DFT results

crystal	system	theory	remark	result
intact Si–Si bond close to the SiO₂/Si(001) interface	0.2 Å into the amorphous SiO2 from interface 2, total charge 0, reaction: Si-Si + HCl → Si-Cl + H-Si	r2SCAN+rVV10	one path at one site in one model; an end point may not be fully relaxed; the path dips below its end; not checked against measurements	final-state energy relative to the isolated neutral site and gas-phase HCl 1.67 eV
fluorinated monoclinic HfO2(-111), with 18.3 F per nm²	one impact of a neutral 5 eV Cl atom, incident along the normal, on a line that passes 1.14 Å from F 1.0 Å above the top and 1.30 Å from Hf 0.5 Å below the top, slab at 0 K, depths below the host's highest atom, negative above it	r2SCAN molecular dynamics	the total energy wasn't well conserved; one trajectory, not a mean	ΔPE at 93.8 fs 2.73 eV; ΔPE at 129.8 fs 2.74 eV; ΔPE at 171.8 fs 2.61 eV; ΔPE at 213.8 fs 2.00 eV; ΔPE at 255.8 fs 1.94 eV; ΔPE at 294.8 fs 2.12 eV
H/Ge(110) at a coverage of one H on every top-layer Ge atom	etch step (*Ge)(*GeH)2GeF + HF(g) + NH3(g) → (*Ge)(*GeH)GeF2 + *GeH2 + NH3(g) (HF breaking the Ge-Ge chain bond, with NH3 as the proton's relay), 1.36 nm² cell	r2SCAN+rVV10	-	change in the slab's outward dipole per simulation cell on going from the unreacted surface to the saddle point 0.17 e Å; Hirshfeld charge on the reacting F atom at the transition state -0.27 e; Hirshfeld charge on the reacting N atom at the transition state -0.19 e; dipole moment change Δμ_z per cell (z pointing out of the surface, after minus before the step, any volatile product removed) -0.08 e Å
zircon-type O₄SiZr	vacancy on the Zr sublattice, in its lowest form at each charge	r2SCAN	a doubtful state; not checked against measurements	ε(4-/2-) − E_v 1.16 eV; d(E_T − E_V)/dp, -2/-4 level 20 meV/GPa; linear pressure coefficient of E_CBM − ε(-2/-4) 8 meV/GPa
Mo(110) with 0.9×10¹⁴ Cl/cm² on its terrace	etch step *MoOCl2 + *Cl → MoOCl3(g) (the Mo is an adatom, and takes Cl from the terrace), 1.12 nm² cell	r2SCAN+rVV10	not checked against measurements; a structure isn't fully relaxed; the open-shell product is less sure	desorption energy of the gaseous product relative to its most stable adsorbed state found 5.65 eV
tBuNH2 adsorbed on bare Co(0001)	coverage 1.19 per nm², intact	r2SCAN+rVV10	-	minimum N-Co distance between adsorbate N and surface Co 2.12 Å; largest change in d(C–N) from the free to the adsorbed molecule 0.027 Å; maximum adsorption-induced C–C bond length change -0.013 Å
a-SiO₂ slab with 4.1 surface OH per nm²	reaction O-[C5H13O2Si]* + MoCl5 → O-MoCl4* + [C5H13O2Si]Cl at a full inhibitor layer of trimethoxy(propyl)silane (bound by Si(nPr)(OMe)3 + H* → SiC5H13O2* + CH4O; 2.8 per nm²), 1.45 nm² cell, gas at 10 Pa	transition-state theory on rev-vdW-DF2//r2SCAN+rVV10	not checked against measurements; an unconfirmed saddle; one patch of a glass that a learned potential made; the separated products may be too high; the slab has a lower form; with estimated vibrations	log10 of the site-normalised net rate (s⁻¹) at 250 °C, parallel reactions not considered -19.6; log10 of the site-normalised net rate (s⁻¹) at 400 °C, parallel reactions not considered -15.4; log10 of the site-normalised net rate (s⁻¹) at 550 °C, parallel reactions not considered -12.7
the gas-phase reaction Ir(EtCp)(cod) → Ir(EtCp) + cod	cod: 1,5-cyclooctadiene	rev-vdW-DF2//PBE0-D3(BJ)	not checked against measurements	ΔH_298K of reaction 492.0 kJ mol⁻¹